Computed values

## CdHgSnS4 (cadmium mercury tin sulfide) (space group I-4)
PBE+D3(BJ) results
calculated smallest direct gap: 1.042 eV

## W2MoTe6 (space group P3m1)
HSE06@PBE results
calculated smallest direct gap: 1.358 eV